* a-In–Ga–Zn–O with cation ratio In:Ga:Zn = 2:3:1, In atom (bonded to 5 O; 3.11 Å from the defect) at interstitial H (charge +1; as a hydroxyl; nearest metals Ga at 2.3 Å, Ga at 2.6 Å, In at 2.6 Å, In at 3.0 Å and Ga at 3.0 Å): DFT (r2SCAN) (remark: not checked against measurements; a learned potential made the glass; without the cell's charged background, about 0.2 eV higher per unit of positive charge; with the core hole its sign may differ) In 1s BE shift (initial state only) vs. mean In BE of the defect-free film 0.45 eV, In 1s binding energy shift without final-state effects, relative to the same atom in the absence of the defect 0.06 eV
* amorphous In-Zn oxide (In:Zn = 2:1), In atom (bonded to 6 O; 2.75 Å from the defect) (the higher in shift of 2 such) at interstitial H (charge -1; as a hydroxyl; nearest metals In at 2.4 Å, In at 2.7 Å, In at 2.7 Å, In at 2.8 Å and Zn at 2.8 Å): DFT (r2SCAN) (remark: not checked against measurements; a learned potential made the glass; the structure isn't a minimum in HSE06; it may ionize in a larger cell; metals trap two of the electrons, and in HSE06 such forms are almost never as stable as charge +1; without the cell's charged background, about 0.2 eV higher per unit of positive charge; with the core hole its sign may differ) In 1s BE shift (initial state only) vs. mean In BE of the defect-free film -0.18 eV, In 1s binding energy shift without final-state effects, relative to the same atom in the absence of the defect -0.16 eV
* amorphous In-Ga-O with In:Ga = 2:1, In atom (bonded to 6 O; 3.74 Å from the defect) at an O vacancy (charge +2; the missing O was bonded to 4 In; nearest metals In at 2.1 Å, In at 2.2 Å, In at 2.4 Å, In at 2.7 Å and In at 3.2 Å): DFT (r2SCAN) (remark: not checked against measurements; a learned potential made the glass; without the cell's charged background, about 0.2 eV higher per unit of positive charge; with the core hole its sign may differ) In 1s BE shift (initial state only) vs. mean In BE of the defect-free film -0.02 eV, In 1s binding energy shift without final-state effects, relative to the same atom in the absence of the defect 0.06 eV
* a-In–Ga–Zn–O with cation ratio In:Ga:Zn = 10:1:1, In atom (bonded to 5 O; to 6 O without the defect; 2.32 Å from the defect) at an O vacancy with one H 2.6 Å away (charge -1; as H on metal; the missing O was bonded to 3 In; the metals nearest to the vacant site are In at 1.9 Å, In at 2.2 Å, In at 2.3 Å, In at 2.9 Å and Zn at 3.2 Å): DFT (r2SCAN) (remark: not checked against measurements; a learned potential made the glass; it may ionize in a larger cell; metals trap two of the electrons, and in HSE06 such forms are almost never as stable as charge +1; without the cell's charged background, about 0.2 eV higher per unit of positive charge; with the core hole its sign may differ) In 1s BE shift (initial state only) vs. mean In BE of the defect-free film 0.23 eV, In 1s binding energy shift without final-state effects, relative to the same atom in the absence of the defect 0.41 eV
* amorphous In-Ga-O with In:Ga = 1:5, In atom (bonded to 6 O; 3.90 Å from the defect) at an O vacancy (charge 0; the missing O was bonded to 3 Ga; nearest metals Ga at 1.9 Å, Ga at 2.2 Å, Ga at 2.4 Å, Ga at 2.6 Å and Ga at 3.9 Å): DFT (r2SCAN) (remark: not checked against measurements; a learned potential made the glass; with the core hole its sign may differ) In 1s BE shift (initial state only) vs. mean In BE of the defect-free film -0.02 eV, In 1s binding energy shift without final-state effects, relative to the same atom in the absence of the defect 0.17 eV
* amorphous In-Zn-O with In:Zn = 1:5, In atom (bonded to 5 O; 3.45 Å from the defect) at an O vacancy (charge +2; the missing O was bonded to 1 In and 3 Zn; nearest metals Zn at 2.2 Å, In at 2.3 Å, Zn at 2.3 Å, Zn at 2.5 Å and Zn at 3.3 Å): DFT (r2SCAN) (remark: not checked against measurements; a learned potential made the glass; without the cell's charged background, about 0.2 eV higher per unit of positive charge; with the core hole its sign may differ) In 1s BE shift (initial state only) vs. mean In BE of the defect-free film -0.06 eV, In 1s binding energy shift without final-state effects, relative to the same atom in the absence of the defect -0.16 eV
* amorphous In-Zn oxide (In:Zn = 5:1), In atom (bonded to 6 O; 3.58 Å from the defect) at an O vacancy (charge 0; the missing O was bonded to 3 In; nearest metals In at 1.8 Å, In at 1.9 Å, In at 2.2 Å, Zn at 3.4 Å and Zn at 3.5 Å): DFT (r2SCAN) (remark: not checked against measurements; a learned potential made the glass; it may ionize in a larger cell; includes a lasting rearrangement of the glass; with the core hole its sign may differ) In 1s BE shift (initial state only) vs. mean In BE of the defect-free film -0.01 eV, In 1s binding energy shift without final-state effects, relative to the same atom in the absence of the defect -0.12 eV
* amorphous In-Ga-O with In:Ga = 1:2, In atom (bonded to 4 O and 1 H; to 5 O without the defect; 1.96 Å from the defect) at an O vacancy holding one H (charge +1; as H on metal; the missing O was bonded to 1 In and 2 Ga; nearest metals Ga at 1.9 Å, In at 2.2 Å, Ga at 2.3 Å, Ga at 3.1 Å and Ga at 3.7 Å): DFT (r2SCAN) (remark: not checked against measurements; a learned potential made the glass; without the cell's charged background, about 0.2 eV higher per unit of positive charge; with the core hole its sign may differ) In 1s BE shift (initial state only) vs. mean In BE of the defect-free film 0.84 eV, In 1s binding energy shift without final-state effects, relative to the same atom in the absence of the defect 0.43 eV
* amorphous In-Zn-O with In:Zn = 1:1, In atom (bonded to 5 O; to 6 O without the defect; 2.88 Å from the defect) at an O vacancy (charge 0; the missing O was bonded to 3 In and 1 Zn; nearest metals Zn at 1.6 Å, In at 2.0 Å, In at 2.0 Å, In at 2.9 Å and In at 3.1 Å): DFT (r2SCAN) (remark: not checked against measurements; a learned potential made the glass; with the core hole its sign may differ) In 1s BE shift (initial state only) vs. mean In BE of the defect-free film 0.24 eV, In 1s binding energy shift without final-state effects, relative to the same atom in the absence of the defect 0.12 eV
* a-InGaZnO4, In atom (bonded to 5 O; 3.97 Å from the defect) at an O vacancy (charge +2; the missing O was bonded to 1 In and 2 Zn; nearest metals Zn at 2.0 Å, In at 2.2 Å, Zn at 2.4 Å, Ga at 2.7 Å and Ga at 2.7 Å): DFT (r2SCAN) (remark: not checked against measurements; a learned potential made the glass; without the cell's charged background, about 0.2 eV higher per unit of positive charge; with the core hole its sign may differ) In 1s BE shift (initial state only) vs. mean In BE of the defect-free film 0.23 eV, In 1s binding energy shift without final-state effects, relative to the same atom in the absence of the defect 0.15 eV
* amorphous In-Ga-O with In:Ga = 1:1, In atom (bonded to 4 O; 3.81 Å from the defect) at an O vacancy holding two H (charge 0; as two H on metals; the missing O was bonded to 2 In and 2 Ga; nearest metals Ga at 2.2 Å, Ga at 2.2 Å, In at 2.3 Å, In at 2.8 Å and In at 3.4 Å): DFT (r2SCAN) (remark: not checked against measurements; a learned potential made the glass; with the core hole its sign may differ) In 1s BE shift (initial state only) vs. mean In BE of the defect-free film 0.61 eV, In 1s binding energy shift without final-state effects, relative to the same atom in the absence of the defect 0.16 eV
* a-In–Ga–Zn–O with cation ratio In:Ga:Zn = 3:1:1, In atom (bonded to 6 O; 3.95 Å from the defect) at an O vacancy (charge 0; the missing O was bonded to 2 In and 1 Ga; nearest metals In at 1.4 Å, Ga at 1.8 Å, In at 2.9 Å, In at 3.3 Å and Zn at 3.5 Å): DFT (r2SCAN) (remark: not checked against measurements; a learned potential made the glass; includes a lasting rearrangement of the glass; with the core hole its sign may differ) In 1s BE shift (initial state only) vs. mean In BE of the defect-free film 0.44 eV, In 1s binding energy shift without final-state effects, relative to the same atom in the absence of the defect -0.01 eV
* a-In–Ga–Zn–O with cation ratio In:Ga:Zn = 3:1:2, In atom (neighbours O at 2.06, 2.11, 2.17 and 2.19 Å; H at 1.81 Å; nearest metal Zn at 3.01 Å; 1.81 Å from the defect) at an O vacancy holding one H (charge -1; as H on metal; the missing O was bonded to 3 In; nearest metals In at 1.9 Å, In at 2.2 Å, In at 2.2 Å, Zn at 3.5 Å and Zn at 3.5 Å): DFT (r2SCAN) (remark: not checked against measurements; a learned potential made the glass; it may ionize in a larger cell; metals trap two of the electrons, and in HSE06 such forms are almost never as stable as charge +1; includes a lasting rearrangement of the glass; without the cell's charged background, about 0.2 eV higher per unit of positive charge; with the core hole its sign may differ) In 1s BE shift (initial state only) vs. mean In BE of the defect-free film 0.07 eV, In 1s binding energy shift without final-state effects, relative to the same atom in the absence of the defect 0.22 eV
* a-In–Ga–Zn–O with cation ratio In:Ga:Zn = 5:1:6, In atom (bonded to 4 O; to 5 O without the defect; 2.32 Å from the defect) at an O vacancy with one H 2.7 Å away (charge -1; as H on metal; the missing O was bonded to 1 In, 1 Ga and 1 Zn; the metals nearest to the vacant site are Ga at 1.6 Å, Zn at 1.7 Å, In at 2.3 Å, Zn at 3.2 Å and Zn at 3.7 Å): DFT (r2SCAN) (remark: not checked against measurements; a learned potential made the glass; it may ionize in a larger cell; metals trap two of the electrons, and in HSE06 such forms are almost never as stable as charge +1; without the cell's charged background, about 0.2 eV higher per unit of positive charge; with the core hole its sign may differ) In 1s BE shift (initial state only) vs. mean In BE of the defect-free film 0.01 eV, In 1s binding energy shift without final-state effects, relative to the same atom in the absence of the defect 0.27 eV
* amorphous In2O3, In atom (bonded to 6 O; 3.95 Å from the defect) at an O vacancy holding two H (charge 0; as two H on metals; the missing O was bonded to 4 In; nearest metals In at 2.1 Å, In at 2.2 Å, In at 2.4 Å, In at 2.9 Å and In at 3.9 Å): DFT (r2SCAN) (remark: not checked against measurements; a learned potential made the glass; with the core hole its sign may differ) In 1s BE shift (initial state only) vs. mean In BE of the defect-free film -0.41 eV, In 1s binding energy shift without final-state effects, relative to the same atom in the absence of the defect 0.16 eV
* a-In–Ga–Zn–O with cation ratio In:Ga:Zn = 2:1:3, In atom (bonded to 5 O; 3.50 Å from the defect) at interstitial H (charge -1; as H on metal; nearest metals Zn at 1.7 Å, Zn at 1.8 Å, Zn at 1.9 Å, Ga at 3.5 Å and In at 3.5 Å): DFT (r2SCAN) (remark: not checked against measurements; a learned potential made the glass; usually not the lowest form at this charge; includes a lasting rearrangement of the glass; without the cell's charged background, about 0.2 eV higher per unit of positive charge; with the core hole its sign may differ) In 1s BE shift (initial state only) vs. mean In BE of the defect-free film -0.01 eV, In 1s binding energy shift without final-state effects, relative to the same atom in the absence of the defect 0.10 eV